Computed values

DFT (r2SCAN) run on α-Ge, P-P pair (P_Ge–P_Ge), net spin 1 μB at charge +1 and 0 μB at charge 0 (remark: the pair isn't bound at some charges; such barriers missed their lab check, and real ones can be far lower) finished: Marcus barrier height for electron trapping at the defect with charge +1 = 0.03 eV, non-radiative hole-capture barrier by Marcus theory, starting from charge state 0 = 0.02 eV
TASK on r2SCAN geometries run on P-4m2 Si3Ge with 2.5×10²⁰ Ga atoms/cm³ occupying 0.694% of the Si positions, ordered alloy, periodic array of neutral dopants, site beside 2 Si and 2 Ge, at the undoped r2SCAN lattice, site symmetry mm2, no spin-orbit coupling (remark: not checked against measurements; another form is close in energy, and other methods may prefer it) finished: band velocity at EF normalised to the undoped value after correction for band folding by the dopant array = 0.98, Bloch character of the unfolded band at the Fermi energy = 94 %, relative Ga weight in the band's Fermi-surface states = 2.2 %, projected weight of the undoped band on the atom to be replaced, at the Fermi surface = 0.5 %